DFT (PBEsol) predicts that Na₃V₆N₁₁ in P4bm (P = 4 GPa) has a lattice constant a of 10.31 Å, a lattice constant c of 4.831 Å, a density of 3.420 g/cm³, a mean distance to the nearest neighbour of 1.892 Å, a shortest distance from Na to its first shell of neighbours of 2.589 Å and a longest distance from Na to its first shell of neighbours of 3.316 Å.
In experiments on unstrained Se (gray, P3121), a = 4.36, c = 4.95 Å (298 K). In experiments on unstrained Se (grey, P3121), the density is 4.8 g/cm³ (298 K). PBE+D3(BJ) gives trigonal selenium in P3₂21 (+2.4% biaxial strain parallel to (112̄0)) a lattice constant a of 4.111 Å, a lattice constant c of 5.259 Å, a density of 5.235 g/cm³, a mean distance to the nearest neighbour of 2.447 Å, a shortest distance from Se to its first shell of neighbours of 2.442 Å and a longest distance from Se to its first shell of neighbours of 2.456 Å.
DFT (PBEsol) gives ordered In₀.₄Al₀.₆As in C2 a lattice constant a of 13.03 Å, a lattice constant b of 5.840 Å, a lattice constant c of 9.215 Å, a density of 4.582 g/cm³, a mean distance to the nearest neighbour of 2.493 Å and a β of the conventional cell of 134.9 °.
In experiments on GaSe (R3m), a = 3.75, c = 23.91 Å (rhombohedral, 12 atoms per hexagonal cell, Se-rich, 52 to 53.5 at.% Se). In experiments on GaSe (hexagonal, layered), the density is 5.03 g/cm³. PBE+D3(BJ) gives 3R-gallium selenide a lattice constant a of 3.773 Å, a lattice constant c of 23.76 Å, a density of 5.057 g/cm³ and a mean distance to the nearest neighbour of 2.460 Å.